First-principles data

AlPtPd₂ (I4/mcm, #140) was studied in DFT (r2SCAN), where its D(EF) with spin-orbit interaction equals 0.57 per eV per atom.
Ru₄TaSc₃ (I4/mmm, #139) was studied in DFT (r2SCAN), where its D(EF) with spin-orbit interaction equals 0.43 per eV per atom and its cohesive energy including spin-orbit coupling equals 6.15 eV/atom.
Hf3NbRh2 (P4/mmm) was studied in DFT (r2SCAN), where its D(EF) with spin-orbit interaction equals 0.63 per eV per atom and its cohesive energy including spin-orbit coupling equals 6.44 eV/atom.
TiFeIrZn (I-4m2) was studied in DFT (r2SCAN), where its D(EF) with spin-orbit interaction equals 0.37 per eV per atom and its cohesive energy including spin-orbit coupling equals 4.68 eV/atom.
Within r2SCAN+rVV10, Bi₂AuBa₄As₂ (C2/m, #12) is found to have a D(EF) with spin-orbit interaction of 0.11 per eV per atom.
VAg3Au12 (P4/mmm) was studied in DFT (r2SCAN), where its D(EF) with spin-orbit interaction equals 0.38 per eV per atom.
PtRh₃La₂P₄ (P4̄m2, #115) was studied in DFT (r2SCAN), where its D(EF) with spin-orbit interaction equals 0.45 per eV per atom and its cohesive energy including spin-orbit coupling equals 5.42 eV/atom.
Within DFT (r2SCAN), Sn₂LaCa (Amm2, #38) is found to have a D(EF) with spin-orbit interaction of 0.66 per eV per atom.
MnCu₂TlS₄ (I4̄2m, #121) was studied in DFT (r2SCAN), where its D(EF) with spin-orbit interaction equals 0.37 per eV per atom.
Bi₄In₃Ba₂ (Cmce, #64) was studied in r2SCAN+rVV10, where its D(EF) with spin-orbit interaction equals 0.46 per eV per atom.
Within DFT (r2SCAN), IrLa₃Ca (P2₁, #4) is found to have a D(EF) with spin-orbit interaction of 0.91 per eV per atom and a cohesive energy including spin-orbit coupling of 4.38 eV/atom.
Sn₃NiLa₃Ge₂ (P6̄2m, #189) was studied in DFT (r2SCAN), where its D(EF) with spin-orbit interaction equals 0.54 per eV per atom.
Within DFT (r2SCAN), AlPtMgLa (Amm2, #38) is found to have a D(EF) with spin-orbit interaction of 0.53 per eV per atom and a cohesive energy including spin-orbit coupling of 4.44 eV/atom.
Within DFT (r2SCAN), Nb₂Ta₃Ti₂ (C2/m, #12) is found to have a D(EF) with spin-orbit interaction of 1.42 per eV per atom and a cohesive energy including spin-orbit coupling of 6.33 eV/atom.
Within DFT (r2SCAN), Ba4PdAu3 (Pmm2) is found to have a D(EF) with spin-orbit interaction of 0.67 per eV per atom.
CuIrYGe₂ (I4̄m2, #119) was studied in DFT (r2SCAN), where its D(EF) with spin-orbit interaction equals 0.62 per eV per atom.
In₂LaSr₂Sb₄ (C2/m, #12) was studied in r2SCAN+rVV10, where its D(EF) with spin-orbit interaction equals 0.48 per eV per atom.
C1b CoMnSb was studied in DFT (r2SCAN), where its D(EF) with spin-orbit interaction equals 0.67 per eV per atom.
Within DFT (r2SCAN), ordered Hf₀.₅Ti₂.₅Zn₂ (P4/mmm, #123) is found to have a D(EF) with spin-orbit interaction of 0.59 per eV per atom and a cohesive energy including spin-orbit coupling of 3.69 eV/atom.
Within DFT (r2SCAN), Pt₂PdMg₃Sc₃ (P6̄2m, #189) is found to have a D(EF) with spin-orbit interaction of 0.85 per eV per atom.
Within DFT (r2SCAN), Au₄Mg₄Ba₃ (I4̄3m, #217) is found to have a D(EF) with spin-orbit interaction of 0.59 per eV per atom.
Within r2SCAN+rVV10, Tl2CuAuSe4 (I-4) is found to have a D(EF) with spin-orbit interaction of 0.05 per eV per atom.
Within DFT (r2SCAN), CaYPt10 (Pmmm) is found to have a D(EF) with spin-orbit interaction of 0.66 per eV per atom and a cohesive energy including spin-orbit coupling of 5.45 eV/atom.
Within r2SCAN+rVV10, GaLa₅Te₄ (I4/m, #87) is found to have a D(EF) with spin-orbit interaction of 0.44 per eV per atom.
Sn₃Ni₁₂Sb (P4/mmm, #123) was studied in DFT (r2SCAN), where its D(EF) with spin-orbit interaction equals 0.27 per eV per atom.
Within DFT (r2SCAN), Sn₃CuSr₂ (Fmmm, #69) is found to have a D(EF) with spin-orbit interaction of 0.20 per eV per atom.
Within DFT (r2SCAN), In₄Au₂Ca₃ (C2/m, #12) is found to have a D(EF) with spin-orbit interaction of 0.41 per eV per atom.
Within DFT (r2SCAN), WFe4Ru (F-43m) is found to have a D(EF) with spin-orbit interaction of 1.02 per eV per atom and a cohesive energy including spin-orbit coupling of 5.22 eV/atom.
Within r2SCAN+rVV10, Bi3Te4 (C2/m) is found to have a D(EF) with spin-orbit interaction of 0.50 per eV per atom.
Within DFT (r2SCAN), dihafnium nitride (R3̄m, #166) is found to have a D(EF) with spin-orbit interaction of 0.47 per eV per atom and a cohesive energy including spin-orbit coupling of 6.88 eV/atom.
Within DFT (r2SCAN), InHfY₂N (P4/mmm, #123) is found to have a D(EF) with spin-orbit interaction of 0.56 per eV per atom.
Zn₄AuAg₃ (I4/mmm, #139) was studied in DFT (r2SCAN), where its D(EF) with spin-orbit interaction equals 0.22 per eV per atom.